{"compound": "PbGa2Se2Te2", "space_group": "Cccm", "system": "on the lattice of BaGa2Se2Te2", "method": "hybrid DFT (HSE06)", "calculated Eg [eV]": 1.84}
{"compound": "tetragonal Ba4Zr3Se10", "space_group": "I4/mmm, No. 139", "method": "DFT (r2SCAN)", "hole effective mass (harmonic mean over directions) [m_e]": 0.674}
{"compound": "LiTaSe3", "space_group": "Pnma", "method": "MACE-MPA-0+D3(BJ) (machine-learned potential)", "remark": "doubtful: it relaxed to a cell whose proportions differ from the given one's by over 8%", "Hill-averaged shear modulus GH [GPa]": 23.75, "Hill Young's modulus EH [GPa]": 59.46, "Poisson's ratio (Hill)": 0.252, "longitudinal wave velocity of the polycrystalline aggregate [km/s]": 3.188, "polycrystalline transverse sound velocity [km/s]": 1.837, "Debye temperature from elastic constants [K]": 223.6}
{"compound": "trigonal VTi2Si2C5", "space_group": "P3m1, No. 156", "system": "+1.5% equibiaxial strain in (11-20)", "method": "DFT (PBEsol)", "a-axis lattice constant [Å]": 3.207, "unit-cell parameter c [Å]": 13.34, "density [g/cm^3]": 3.723, "mean nearest-neighbor separation [Å]": 1.935, "minimum first-shell coordination distance d_min of V [Å]": 1.947, "longest V–X distance (X = first-shell neighbor) [Å]": 1.969}